formula	case	theory	remark	result
gaseous Hf(NH2)	name: amidohafnium	ωB97M-V//ωB97X-D3(BJ)	spin-contaminated	Hf 5d share of the orbital emptied by vertical ionization 90 %; share of the orbital emptied by vertical ionization that lies outside the free atoms' occupied shells 10 %; root-mean-square radius of the orbital emptied by vertical ionization 1.4 Å
gaseous Hf(MeCp)2(OMe)	name: methoxobis(methylcyclopentadienyl)hafnium	ωB97M-V//ωB97X-D3(BJ)	-	Hf 5d share of the orbital emptied by vertical ionization 68 %; Hf 6s share of the orbital emptied by vertical ionization 16 %; C 2p share of the orbital emptied by vertical ionization 12 %; root-mean-square radius of the orbital emptied by vertical ionization 1.8 Å
gaseous HfCl(NMe2)2	name: chlorobis(dimethylamido)hafnium	ωB97M-V//ωB97X-D3(BJ)	-	Hf 5d share of the orbital emptied by vertical ionization 61 %; Hf 6s share of the orbital emptied by vertical ionization 33 %; share of the orbital emptied by vertical ionization that lies outside the free atoms' occupied shells 5 %; root-mean-square radius of the orbital emptied by vertical ionization 1.7 Å
gaseous Hf(NCO)	name: (isocyanato)hafnium	ωB97M-V//ωB97X-D3(BJ)	spin-contaminated	Hf 5d share of the orbital emptied by vertical ionization 90 %; share of the orbital emptied by vertical ionization that lies outside the free atoms' occupied shells 10 %; root-mean-square radius of the orbital emptied by vertical ionization 1.4 Å
gaseous HfCl2(OtBu)	name: (tert-butoxo)dichlorohafnium	ωB97M-V//ωB97X-D3(BJ)	-	Hf 5d share of the orbital emptied by vertical ionization 60 %; Hf 6s share of the orbital emptied by vertical ionization 34 %; share of the orbital emptied by vertical ionization that lies outside the free atoms' occupied shells 6 %; root-mean-square radius of the orbital emptied by vertical ionization 1.6 Å
gaseous HfCp2(NH2)	name: amidobis(cyclopentadienyl)hafnium	ωB97M-V//ωB97X-D3(BJ)	-	Hf 5d share of the orbital emptied by vertical ionization 68 %; Hf 6s share of the orbital emptied by vertical ionization 14 %; C 2p share of the orbital emptied by vertical ionization 13 %; root-mean-square radius of the orbital emptied by vertical ionization 1.8 Å
gaseous HfCpCl	name: chloro(cyclopentadienyl)hafnium	ωB97M-V//ωB97X-D3(BJ)	a ground state's spin is unsure; spin-contaminated	Hf 5d share of the orbital emptied by vertical ionization 49 %; Hf 6s share of the orbital emptied by vertical ionization 45 %; share of the orbital emptied by vertical ionization that lies outside the free atoms' occupied shells 4 %; root-mean-square radius of the orbital emptied by vertical ionization 1.8 Å
gaseous HfCl(OH)2	name: chlorodihydroxohafnium	ωB97M-V//ωB97X-D3(BJ)	-	Hf 5d share of the orbital emptied by vertical ionization 56 %; Hf 6s share of the orbital emptied by vertical ionization 38 %; share of the orbital emptied by vertical ionization that lies outside the free atoms' occupied shells 6 %; root-mean-square radius of the orbital emptied by vertical ionization 1.6 Å
gaseous HfEtCl2	name: dichloro(ethyl)hafnium	ωB97M-V//ωB97X-D3(BJ)	-	Hf 5d share of the orbital emptied by vertical ionization 64 %; Hf 6s share of the orbital emptied by vertical ionization 29 %; share of the orbital emptied by vertical ionization that lies outside the free atoms' occupied shells 7 %; root-mean-square radius of the orbital emptied by vertical ionization 1.6 Å